We ran LDA on AgCuAl (space group P3m1) (at 3 GPa) and found that its average volume per atom is 13.8 Å³/atom.

When Ga3NPAs (space group P3m1) is calculated with LDA, the average volume per atom is 17.4 Å³/atom.